Calculations on tetragonal intermetallic CaAuGaAl2 (space group I4mm, no. 107) with r2SCAN yield a reflectance trough wavelength of 720 nm and a R_min at the reflectivity dip of 47 %.

With r2SCAN, we obtain for tetragonal BFeLaN (space group P4/nmm, no. 129) a reflectance trough wavelength of 670 nm and a R_min at the reflectivity dip of 40 %.